Calculated properties

PBEsol ΔSCF on r2SCAN+rVV10 geometries predicts that a C atom (bonded to 3 H and Si; C-Si 1.86 Å) of intact adsorbed SiMe3(NMe2) on clean (111) facet of bixbyite-structured In2O3 (at a coverage of 0.56/nm²) (remark: not checked against measurements) has a binding-energy offset of the C 1s XPS peak from that of C bonded to 3 H and one Si in gas-phase N-(trimethylsilyl)dimethylamine of -0.56 eV.